| Formula | Symmetry | Theory | Calculated smallest direct gap [eV] |
|---|---|---|---|
| Ag3RbSe2 | P-3m1, trigonal | HSE | 2.934 |